Computed values

Crystal	Symmetry	Method	Remark	Excess enthalpy over a mechanical mixture of Fm-3m CaF2 and Fm-3m MgF2 [meV per atom]
calcium magnesium fluoride CaMg3F8	Pm-3m	PET-MAD-S 1.6 (machine-learned potential)	doubtful: the cell and its end members may not have kept one structure	38.04
calcium magnesium fluoride CaMgF4	P4/mmm	vdW-DF-cx	doubtful: the cell and its end members may not have kept one structure	36.06